Calculated properties

Compound  Symmetry  Method  Result
Fr4HfTe4  I-42m, #121  r²SCAN+rVV10  volume 52 Å3/atom
Zr4Cr  I4/m, #87  r²SCAN  heat of formation 0.1 eV per atom
Zr2RhIrAs2  Pm, #6  r²SCAN  elastic constant C11 258 GPa; elastic constant C12 121 GPa; elastic constant C13 114 GPa; elastic constant C22 258 GPa; elastic constant C23 114 GPa; elastic constant C33 265 GPa
Nb2CoPt  P4/mmm, #123  r²SCAN  maximum ρλ over the transport axes 12.3 ×10⁻¹⁶ Ω m²